Calculated properties

| Formula | Space group | Case | Functional | Remark | Isotropic ¹¹⁵In hyperfine coupling a [MHz] | Axial ¹¹⁵In hyperfine coupling b (A∥ = a + 2b) [MHz] |
|---|---|---|---|---|---|---|
| zinc-blende indium phosphide | F-43m | Si at the In position neighboring P on the In site (Si_In–P_In), charge +2, spin 1/2, about Cs symmetry, nucleus: In with 4 P at 2.54 to 2.62 Å, 2.62 Å from the atom with the most spin, mean of 2 alike | r2SCAN on HSE06 geometries | the isotropic part lacks core polarization; in a test radical the isotropic part was over 25% off the all-electron value | -51.4 | 0.67 |
| bixbyite indium oxide | - | H interstitial defect neighboring C at the O position (H_i–C_O), charge 0, spin 1/2, about C1 symmetry, nucleus: In with 5 O at 2.12 to 2.22 Å, 1 H at 2.21 Å and 1 C at 2.48 Å, 2.48 Å from the atom with the most spin | r2SCAN on HSE06 geometries | this charge is never the stable one; the isotropic part lacks core polarization | -1.27 | 21.9 |
| IGZO | P2/m | Ir at the Ga position (Ir_Ga), Ga and Zn ordered in rows, charge 0, spin 1, about Cs symmetry, nucleus: In with 6 O at 2.15 to 2.23 Å, 3.65 Å from the atom with the most spin, mean of 2 alike | PBEsol on HSE06 geometries | the isotropic part lacks core polarization | 2.05 | 0.57 |